Calculated properties

Crystal  Symmetry  Functional  Result
In1 N3 Zr4  P63/mmc  DFT-r2SCAN  average interband contribution to Im(ε) in the 800–2500 nm range 48
As1 Mn1 Ni1  Pnma  DFT-r2SCAN  volume 14 Å³ per atom
Br8 Na2 Np1 Pb1  P2/m  r²SCAN+rVV10  electron density-of-states effective mass 21 m_e; CB effective density of states at 300 K 2.4e+21 cm^-3; energy offset of the next same-spin conduction band 0.03 eV; hole effective mass 0.87 m_e; m*_DOS,h 3.2 m_e; effective density of states for holes at T = 300 K 1.4e+20 cm^-3
CdI2-type titanium dichloride  -  r²SCAN+U+rVV10  volume 23 Å³ per atom
Br8 Fe1 K6  I4/mmm  DFT-HSE06  theoretical band gap 3.9 eV
Ag2 As2 Na3 Rb1  Pm  r²SCAN+rVV10 shifted to the HSE06 gap  static refractive index n(0) 2.91; high-frequency dielectric constant 8.46; real part of the complex refractive index at 589 nm 3.52; Δn (long-wavelength limit) 0.656; Δn at 589 nm 0.841; absorption threshold for vertical transitions at α = 1 μm⁻¹ 1.59 eV
C5H4N2O5Pb  P21/c  r²SCAN+rVV10  m*_DOS,h 6.2 m_e; effective density of states for holes at T = 300 K 3.8e+20 cm^-3; energy separation ΔE to the next valence band 0.00 eV
Al7 Ca2 Cu1  P-4m2  DFT-r2SCAN  average interband contribution to Im(ε) in the 800–2500 nm range 32
Cu2 Fe2 P4 Zr3  P-3m1  DFT-r2SCAN  Cu–P nearest-neighbor distance 2.18 Å; Fe–P nearest-neighbor distance 2.25 Å; Zr–P nearest-neighbor distance 2.68 Å
Cl6 Rb1 Sn1 Tl1  P-31c  r²SCAN+rVV10  convex hull distance ΔE_hull 92 meV atom⁻¹; atomization energy per atom 3.09 eV per atom; mass density 3.61 g/cc; ΔE_f with SOC -1.456 eV per atom
VPdPt  Imm2  DFT-r2SCAN  mean V Bader volume 9.8 Å3; mean Pd Bader volume 15.5 Å3; mean Pt Bader volume 18.0 Å3
As1 Hf1 Ni1 Zr1  P21/m  DFT-r2SCAN  As 4s orbital occupancy per atom 1.5; centroid of the occupied As 4s PDOS (E_F = 0) -12.20 eV; As 4p orbital occupancy per atom 3.8; centroid of the occupied As 4p PDOS (E_F = 0) -4.29 eV
Al1 Ni2 Y2  C2/c  DFT-r2SCAN  stiffness matrix element C11 146 GPa; stiffness matrix element C12 69.5 GPa; stiffness matrix element C13 69.4 GPa; stiffness matrix element C22 134 GPa; stiffness matrix element C23 75.1 GPa; stiffness matrix element C33 143 GPa
In9 Pd13  C2/m  DFT-r2SCAN  Pd 4d PDOS at E_F (states/eV/Pd atom) 0.23; In 5s PDOS at E_F (states/eV/In atom) 0.070; In 5p PDOS at E_F (states/eV/In atom) 0.40
H1 K1 O7 Se2 V1  P21/m  r²SCAN+U  volume 14 Å³ per atom
Ag2 Al1 Mn1 S4  I-4  DFT-r2SCAN  d ln M/d ln V 0.55; bulk modulus (K) 66.2 GPa